Calculated properties

compound; symmetry; functional; mean density of states in a window of roughly ±0.2 eV centred on EF [states/eV per atom]; Fermi-surface average of vF [10⁵ m/s]; G_Hill [GPa]; aggregate Young's modulus Y (VRH) [GPa]; c11 [GPa]; c12 [GPa]
Re1 S1 Se1; R3m; rev-vdW-DF2; 0.739; 3.289; 27.30; 69.31; 138.2; 11.41